Computed values

We ran SOGGA on rock-salt InN ((110) biaxial strain, ε = -0.8%) and found that its minimum optical phonon frequency ω_min at the Γ point (imaginary modes negative) is 287.2 cm^-1. When NbRuCo2 (No. 123) is calculated with r²SCAN+rVV10, the density of states within about 0.2 eV of the Fermi energy is 0.929 states/eV per atom and the mean Fermi speed is 3.483 10⁵ m/s. We ran PET-MAD-S 1.6 (machine-learned potential) on MgAgZn2 (No. 139) and found that its polycrystalline shear modulus in the Voigt-Reuss-Hill approximation is 19.50 GPa, its modulus of elasticity (Hill average) is 53.79 GPa, its C11 is 91.00 GPa, its C12 is 71.85 GPa, its C13 is 64.79 GPa and its C33 is 84.91 GPa. When Ti2RhSi2 (No. 127) is calculated with optB88-vdW, the cell volume per atom is 14.7 Å3/atom. When PbCd2S2Se (No. 36) is calculated with r2SCAN, the E_form is -0.69 eV atom⁻¹. When Ta2NbPd (P4/mmm) is calculated with PET-OMat-S (machine-learned potential), the minimum optical phonon frequency ω_min at the Γ point (imaginary modes negative) is 101.2 cm^-1. We ran r2SCAN on Cs2Al2As2S (No. 12) (constrained to the Cs2Al2P2S lattice) and found that its minimum optical phonon frequency ω_min at the Γ point (imaginary modes negative) is 55.25 cm^-1, its ⟨ε_∞⟩ is 5.646 and its direction-averaged n(0) is 2.376. When AuCu2VSe4 (No. 111) is calculated with PET-OMAD-S (machine-learned potential), the cell volume per atom is 22.7 Å3/atom. When Ca3Ga2As4 (No. 15) (constrained to the Ca3Ga2P4 lattice) is calculated with r2SCAN (remark: doubtful), the ⟨ε_∞⟩ is 9.815 and the direction-averaged n(0) is 3.133. We ran r²SCAN+rVV10 on Al6PAs5 (No. 115) and found that its harmonic average of the effective mass of holes over crystal directions is 0.281 m_0. When Mo10AlSn (No. 12) is calculated with LDA, the calculated VBM–CBM gap is 0.00 eV. When Cu2AgC3N3S3 (Cm) is calculated with PBEsol, the harmonic average of the effective mass of holes over crystal directions is 0.663 m_0, the polycrystalline shear modulus in the Voigt-Reuss-Hill approximation is 13.34 GPa, the modulus of elasticity (Hill average) is 36.57 GPa, the maximum phonon frequency at Γ (simulation cell) is 2164 cm^-1, the mixing enthalpy with respect to R3m CuCNS and R3m AgCNS is 3.061 meV atom⁻¹ and the ν_VRH is 0.371. When NaAlSbH (No. 186) (constrained to the NaAlAsH lattice) is calculated with PET-OMat-S (machine-learned potential) (remark: without LO-TO splitting), the top zone-centre optical mode is 1691 cm^-1. When HfNb2O4 (No. 141) (constrained to the HfV2O4 lattice) is calculated with PBEsol, the minimum optical phonon frequency ω_min at the Γ point (imaginary modes negative) is -220.1 cm^-1. We ran PBEsol on HSE06 bands+SOC on SiO2 (No. 141) and found that its μ_n (directional avg., T = 300 K) is 472.6 cm²/(V s), its mobility of electrons within the basal plane at T = 300 K is 465.5 cm²/(V s) and its μ_e along c at 300 K is 486.9 cm²/(V s). As measured, SiO2 (amorphous) has an electron mobility of 20 cm²/(V s) (300 K, lattice mobility). As measured, SiO2 (phase not stated) has an electron mobility of 20 cm²/(V s) (300 K). When ordered GaP0.2As0.8 (No. 119) is calculated with GW (G0W0@HSE06), the calculated minimum direct band gap is 1.877 eV. Experimentally, GaP0.2As0.8 (alloy, F-43m) has a band gap of 1.65 eV (300 K, direct, electroreflectance). We ran SevenNet-l3i5 (machine-learned potential) on Cs2AgBr (P4/mmm) and found that its cell volume per atom is 44.0 Å3/atom. We ran r2SCAN on LuGe2TaO8 (No. 82) (remark: without LO-TO splitting) and found that its top zone-centre optical mode is 806 cm^-1. We ran HSE06 on La3Au3SbP2H3 (No. 146) and found that its D_calc is 8.802 g/cm3, its avg. NN distance r_NN is 2.178 angstrom, its unit cell dimension a is 7.512 angstrom, its cell parameter along the c axis is 13.83 angstrom and its average distance between P and its 3 nearest neighbours is 2.487 angstrom. When Ag2Te (P212121) is calculated with HSE06, the calculated minimum direct band gap is 0.497 eV. We ran PET-MAD-S 1.6 (machine-learned potential) on Bi2O2S (No. 58) (uniaxial strain ∥ [001]: +1%, transverse dimensions constant) (remark: without LO-TO splitting) and found that its top zone-centre optical mode is 533 cm^-1. When Sn3C (No. 164) is calculated with r2SCAN, the density of states within about 0.2 eV of the Fermi energy is 0.399 states/eV per atom. When Hf2ScN (P63/mmc) is calculated with LDA, the calculated VBM–CBM gap is 0.00 eV. When HfTeCl2 (No. 160) is calculated with TPSS, the conduction-band effective mass is 0.62 m_0.